Calculated properties

Crystal & Symmetry & Functional & Remark & Enthalpy of mixing ΔH$_{mix}$ from the Pm end members Zr$_{2}$TiPd$_{2}$Ni$_{2}$As$_{4}$ and Hf$_{2}$TiPd$_{2}$Ni$_{2}$As$_{4}$ [meV per atom] \\
\hline
HfZrTiPd2Ni2As4 & Pm & HSEsol & doubtful: it includes the strain energy of another functional's geometry & -0.192 \\